Compound	Symmetry	Functional	Calculated minimum direct band gap [eV]
cubic Ba2YVO6	Fm-3m	HSE06	2.89
monoclinic Ba2HgCdTe4	P2_1/m	HSE06	1.76